Calculated properties

We ran HSE06, with the vacuum from r2SCAN+rVV10 on a Nb₄O₅I₁₀(001) slab (#5) (against: water) and found that its ionisation energy by HSE06 is 6.16 eV and its electron affinity by HSE06 is 4.75 eV.
When a BaHfN₂(100) slab (#129) (against: water) is calculated with HSE06, with the vacuum from r2SCAN, the ionisation energy by HSE06 is 3.27 eV and the electron affinity by HSE06 is 0.96 eV.
When an AlWO₄(20-1) slab (#12) (against: water) is calculated with HSE06, with the vacuum from r2SCAN, the ionisation energy by HSE06 is 7.81 eV and the electron affinity by HSE06 is 5.46 eV.
We ran HSE06, with the vacuum from r2SCAN on a NaSbO₂(010) slab (#15) (against: water) and found that its ionisation energy by HSE06 is 5.03 eV and its electron affinity by HSE06 is 2.67 eV.
We ran HSE06, with the vacuum from r2SCAN on a TiSnO₃(0001) slab (#148) (against: water) and found that its ionisation energy by HSE06 is 5.36 eV and its electron affinity by HSE06 is 2.85 eV.
When a Mg₂HgF₆(001) slab (#12) is calculated with HSE06, with the vacuum from r2SCAN, the ionisation energy by HSE06 is 9.38 eV and the electron affinity by HSE06 is 4.73 eV.